C$_{7}$H$_{8}$MnN$_{4}$O$_{3}$ (space group P$\bar{1}$, #2) by r2SCAN+rVV10 -> 2p-projected electron count per N site in the occupied bands 3.4, occupied N 2p band center relative to the valence band maximum -6.26 eV, 1s-projected electron count per H site in the occupied bands 0.5, occupied H 1s band center relative to the valence band maximum -7.59 eV
K$_{2}$PaPuO$_{6}$ (space group P4/mmm, #123) by r2SCAN+U -> 6d-projected electron count per Pu site in the occupied bands 1.5, occupied Pu 6d band center relative to the valence band maximum -2.83 eV, 5f-projected electron count per Pu site in the occupied bands 4.6, occupied Pu 5f band center relative to the valence band maximum -1.63 eV, 2p-projected electron count per O site in the occupied bands 4.7, occupied O 2p band center relative to the valence band maximum -1.99 eV
C6H5O3N (space group P21) by r2SCAN+rVV10 -> 2p-projected electron count per N site in the occupied bands 3.5, occupied N 2p band center relative to the valence band maximum -6.72 eV
Fr2LiYbI6 (space group Fm-3m) by r2SCAN+rVV10 -> 5d-projected electron count per Yb site in the occupied bands 2.0, 4f-projected electron count per Yb site in the occupied bands 13.3, ytterbium 4f band centre (filled states only, Fermi level at zero) -1.47 eV, 5p-projected electron count per I site in the occupied bands 5.5, iodine 5p band centre (filled states only, Fermi level at zero) -1.29 eV
C$_{8}$H$_{5}$ClO$_{3}$ (space group P2$_{1}$/c, #14) by r2SCAN+rVV10 -> 2p-projected electron count per C site in the occupied bands 2.6, occupied C 2p band center relative to the valence band maximum -5.45 eV, 1s-projected electron count per H site in the occupied bands 0.7, occupied H 1s band center relative to the valence band maximum -6.44 eV, 2p-projected electron count per O site in the occupied bands 4.6, occupied O 2p band center relative to the valence band maximum -4.13 eV
SrIr$_{3}$P$_{2}$ (space group C2/m, #12) by r2SCAN meta-GGA -> 5d-projected electron count per Ir site in the occupied bands 8.0, iridium 5d band centre (filled states only, Fermi level at zero) -3.20 eV, 3p-projected electron count per P site in the occupied bands 3.6, phosphorus 3p band centre (filled states only, Fermi level at zero) -5.23 eV
Mg$_{2}$VF$_{6}$ (space group P4$_{2}$/mnm, #136) by r2SCAN+U -> 3d-projected electron count per V site in the occupied bands 3.4, occupied V 3d band center relative to the valence band maximum -0.79 eV, 2p-projected electron count per F site in the occupied bands 5.8, occupied F 2p band center relative to the valence band maximum -6.54 eV
InMoO4 (space group C2/c) by r2SCAN+U -> 5s-projected electron count per In site in the occupied bands 0.5, occupied In 5s band center relative to the valence band maximum -6.33 eV, 5p-projected electron count per In site in the occupied bands 0.7, occupied In 5p band center relative to the valence band maximum -5.04 eV, 4d-projected electron count per Mo site in the occupied bands 3.5, occupied Mo 4d band center relative to the valence band maximum -4.76 eV
Na$_{3}$Pa$_{2}$NbN$_{6}$ (space group C2/m, #12) by r2SCAN meta-GGA -> 2p-projected electron count per N site in the occupied bands 4.0, occupied N 2p band center relative to the valence band maximum -1.98 eV
ScPt$_{3}$Ga$_{2}$ (space group P6$_{3}$/mmc, #194) by r2SCAN meta-GGA -> 3d-projected electron count per Sc site in the occupied bands 1.7, scandium 3d band centre (filled states only, Fermi level at zero) -2.97 eV, 5d-projected electron count per Pt site in the occupied bands 9.0, platinum 5d band centre (filled states only, Fermi level at zero) -4.03 eV, 4s-projected electron count per Ga site in the occupied bands 1.2, gallium 4s band centre (filled states only, Fermi level at zero) -7.64 eV
Cu6ZnGa2 (space group C2/m) by r2SCAN meta-GGA -> 3d-projected electron count per Cu site in the occupied bands 9.8, copper 3d band centre (filled states only, Fermi level at zero) -3.44 eV, 3d-projected electron count per Zn site in the occupied bands 10, zinc 3d band centre (filled states only, Fermi level at zero) -8.01 eV, 4s-projected electron count per Ga site in the occupied bands 1.4, gallium 4s band centre (filled states only, Fermi level at zero) -7.33 eV
TlNi$_{2}$S$_{2}$ (space group I4/mmm, #139) by r2SCAN meta-GGA -> 6s-projected electron count per Tl site in the occupied bands 1.8, thallium 6s band centre (filled states only, Fermi level at zero) -5.43 eV, 6p-projected electron count per Tl site in the occupied bands 1.0, 3d-projected electron count per Ni site in the occupied bands 8.7, nickel 3d band centre (filled states only, Fermi level at zero) -2.45 eV, 3p-projected electron count per S site in the occupied bands 4.7
CePaN$_{2}$ (space group R$\bar{3}$m, #166) by r2SCAN meta-GGA -> 5f-projected electron count per Pa site in the occupied bands 1.5, protactinium 5f band centre (filled states only, Fermi level at zero) -2.20 eV, 2p-projected electron count per N site in the occupied bands 3.8, nitrogen 2p band centre (filled states only, Fermi level at zero) -3.77 eV
CaMnGe$_{2}$ (space group P2$_{1}$/m, #11) by r2SCAN meta-GGA -> 3d-projected electron count per Mn site in the occupied bands 5.7, manganese 3d band centre (filled states only, Fermi level at zero) -2.97 eV, 4s-projected electron count per Ge site in the occupied bands 1.5, germanium 4s band centre (filled states only, Fermi level at zero) -9.02 eV, 4p-projected electron count per Ge site in the occupied bands 3.4, germanium 4p band centre (filled states only, Fermi level at zero) -3.14 eV
Hf$_{2}$VPt$_{9}$ (space group P4/mmm, #123) by r2SCAN meta-GGA -> 5d-projected electron count per Hf site in the occupied bands 2.9, hafnium 5d band centre (filled states only, Fermi level at zero) -4.11 eV, 3d-projected electron count per V site in the occupied bands 3.7, vanadium 3d band centre (filled states only, Fermi level at zero) -2.14 eV, 5d-projected electron count per Pt site in the occupied bands 9.0, platinum 5d band centre (filled states only, Fermi level at zero) -3.80 eV
Cs$_{2}$AcPuS$_{4}$ (space group P2/m, #10) by r2SCAN+rVV10 -> 5f-projected electron count per Pu site in the occupied bands 5.3, occupied Pu 5f band center relative to the valence band maximum -0.65 eV, 3p-projected electron count per S site in the occupied bands 4.8, occupied S 3p band center relative to the valence band maximum -2.47 eV
Ca3EuMn2O8 (space group P4mm) by r2SCAN+U -> 5d-projected electron count per Eu site in the occupied bands 1.1, europium 5d band centre (filled states only, Fermi level at zero) -3.96 eV, 4f-projected electron count per Eu site in the occupied bands 6.4, europium 4f band centre (filled states only, Fermi level at zero) -0.82 eV, 3d-projected electron count per Mn site in the occupied bands 4.9, manganese 3d band centre (filled states only, Fermi level at zero) -4.98 eV
Y$_{2}$Ni$_{4}$GeP$_{3}$ (space group P$\bar{4}$m2, #115) by r2SCAN meta-GGA -> 4d-projected electron count per Y site in the occupied bands 2.3, yttrium 4d band centre (filled states only, Fermi level at zero) -3.40 eV, 3d-projected electron count per Ni site in the occupied bands 8.9, nickel 3d band centre (filled states only, Fermi level at zero) -2.48 eV, 4s-projected electron count per Ge site in the occupied bands 1.4, germanium 4s band centre (filled states only, Fermi level at zero) -9.36 eV
Sc4GaO (space group Cmcm) by r2SCAN meta-GGA -> 2p-projected electron count per O site in the occupied bands 4.9, oxygen 2p band centre (filled states only, Fermi level at zero) -6.99 eV
Hf$_{5}$Ru$_{4}$Al (space group P4/mmm, #123) by r2SCAN meta-GGA -> 5d-projected electron count per Hf site in the occupied bands 2.9, hafnium 5d band centre (filled states only, Fermi level at zero) -3.20 eV, 4d-projected electron count per Ru site in the occupied bands 7.4, ruthenium 4d band centre (filled states only, Fermi level at zero) -3.16 eV, 3p-projected electron count per Al site in the occupied bands 2.3, aluminum 3p band centre (filled states only, Fermi level at zero) -3.54 eV
Pd$_{6}$Cu$_{2}$Ag (space group Fmmm, #69) by r2SCAN meta-GGA -> 4d-projected electron count per Pd site in the occupied bands 9.4, palladium 4d band centre (filled states only, Fermi level at zero) -2.34 eV, 3d-projected electron count per Cu site in the occupied bands 9.8, copper 3d band centre (filled states only, Fermi level at zero) -1.96 eV, 4d-projected electron count per Ag site in the occupied bands 9.8, silver 4d band centre (filled states only, Fermi level at zero) -4.41 eV
IrSb$_{2}$ (space group P2$_{1}$/c, #14) by r2SCAN meta-GGA -> 5d-projected electron count per Ir site in the occupied bands 8.1, occupied Ir 5d band center relative to the valence band maximum -3.03 eV, 5s-projected electron count per Sb site in the occupied bands 1.7, occupied Sb 5s band center relative to the valence band maximum -9.55 eV, 5p-projected electron count per Sb site in the occupied bands 3.2, occupied Sb 5p band center relative to the valence band maximum -3.44 eV
La$_{6}$IrSe$_{3}$S$_{2}$ (space group C2/m, #12) by r2SCAN+rVV10 -> 5d-projected electron count per La site in the occupied bands 2.1, lanthanum 5d band centre (filled states only, Fermi level at zero) -3.11 eV, 4f-projected electron count per La site in the occupied bands 0.2, lanthanum 4f band centre (filled states only, Fermi level at zero) -2.54 eV, 5d-projected electron count per Ir site in the occupied bands 8.0, iridium 5d band centre (filled states only, Fermi level at zero) -2.66 eV
TiMo$_{3}$ (space group Immm, #71) by r2SCAN meta-GGA -> 3d-projected electron count per Ti site in the occupied bands 2.8, titanium 3d band centre (filled states only, Fermi level at zero) -1.72 eV, 4d-projected electron count per Mo site in the occupied bands 5.3, molybdenum 4d band centre (filled states only, Fermi level at zero) -2.33 eV
NiAu$_{2}$GaO$_{6}$ (space group C2/c, #15) by r2SCAN+U -> 4p-projected electron count per Ga site in the occupied bands 0.7, occupied Ga 4p band center relative to the valence band maximum -4.25 eV, 2p-projected electron count per O site in the occupied bands 4.9, occupied O 2p band center relative to the valence band maximum -3.41 eV
Fe6Zn2CN (space group C2/m) by r2SCAN meta-GGA -> 2p-projected electron count per N site in the occupied bands 4.4, nitrogen 2p band centre (filled states only, Fermi level at zero) -7.10 eV
Ba2ZnSnTe5 (space group Cmc21) by r2SCAN+rVV10 -> 5p-projected electron count per Ba site in the occupied bands 6.0, barium 5p band centre (filled states only, Fermi level at zero) -13.14 eV, 3d-projected electron count per Zn site in the occupied bands 10, zinc 3d band centre (filled states only, Fermi level at zero) -7.04 eV, 5s-projected electron count per Sn site in the occupied bands 1.6, tin 5s band centre (filled states only, Fermi level at zero) -7.03 eV
Tl$_{4}$Ni$_{7}$(PO$_{4}$)$_{6}$ (space group Cm, #8) by r2SCAN+U -> 6s-projected electron count per Tl site in the occupied bands 1.8, occupied Tl 6s band center relative to the valence band maximum -2.58 eV, 6p-projected electron count per Tl site in the occupied bands 0.6, occupied Tl 6p band center relative to the valence band maximum -3.75 eV, 3d-projected electron count per Ni site in the occupied bands 8.2, occupied Ni 3d band center relative to the valence band maximum -2.83 eV
Hf$_{2}$Zn$_{3}$Ga$_{3}$ (space group Pmmm, #47) by r2SCAN meta-GGA -> 5d-projected electron count per Hf site in the occupied bands 3.7, hafnium 5d band centre (filled states only, Fermi level at zero) -2.51 eV, 3d-projected electron count per Zn site in the occupied bands 9.9, zinc 3d band centre (filled states only, Fermi level at zero) -7.66 eV, 4s-projected electron count per Ga site in the occupied bands 1.2, gallium 4s band centre (filled states only, Fermi level at zero) -7.01 eV
IrBe5 (space group F-43m) by r2SCAN meta-GGA -> 5d-projected electron count per Ir site in the occupied bands 7.9, iridium 5d band centre (filled states only, Fermi level at zero) -2.98 eV
Ca$_{2}$SiO$_{4}$ (space group P2$_{1}$/m, #11) by r2SCAN meta-GGA -> 3p-projected electron count per Si site in the occupied bands 0.9, occupied Si 3p band center relative to the valence band maximum -3.75 eV, 2p-projected electron count per O site in the occupied bands 5.3, occupied O 2p band center relative to the valence band maximum -2.22 eV
Rh$_{3}$Si (space group Pnma, #62) by r2SCAN meta-GGA -> 4d-projected electron count per Rh site in the occupied bands 8.3, rhodium 4d band centre (filled states only, Fermi level at zero) -3.00 eV, 3p-projected electron count per Si site in the occupied bands 2.6, silicon 3p band centre (filled states only, Fermi level at zero) -4.76 eV